In3Ga2As2Sb3 (space group F222, no. 22), point defect Cd_In (next to 4 As), 1 in 9 by r²SCAN+D4 => substitution energy 0.77 eV